Simulation summary

## CuAu-ordered Ga2AsP (P-4m2)
PET-OMAD-S (machine-learned potential) results
ΔE$_{mix}$ vs. F$\bar{4}$3m GaP and F$\bar{4}$3m GaAs: 6.130 meV/atom